Computed values

Compound, Symmetry, experiment, Functional, Remark, E_form [eV per atom]
Hf4GaSi, I422, -, MACE-MPA-0 (machine-learned potential), -, -0.6
ScInC, R-3m, -, SevenNet-0 (machine-learned potential), doubtful: it relaxed to a cell whose proportions differ from the given one's by over 8%, 0.1
Mg5Zr3, I4/mmm, -, PET-OMAD-S (machine-learned potential), -, 0.1
Ca2PdSe, "R-3m, rhombohedral", -, r²SCAN, -, -1.3
LaPtBN, P4/nmm, -, r²SCAN, -, -1.3
BaPbZr2O6, "Imm2, orthorhombic", -, PBEsol, -, -3.0
SrMg2As2, "P-3m1, trigonal", -, LDA, doubtful: it includes the strain energy of another functional's geometry, -1.0
NaBO2, "C2/c, monoclinic", NaBO2 (R-3c): formation enthalpy = -975.7 kJ/mol (298 K), rVV10, -, -2.3
LaIrGe2Sn, "I4mm, tetragonal", -, r²SCAN, -, -0.7
CdHgZnSe3, "P3m1, trigonal", -, PBEsol, -, -0.4
CaMg2PdPt, "Cmcm, orthorhombic", -, r²SCAN, -, -0.7
AlPS3Se, "P1, triclinic", -, optB88-vdW, -, -0.7